According to DFT (r2SCAN), C3In3Sc2V4 (C2/c) has a magnetic moment of 0.00 μ_B/atom.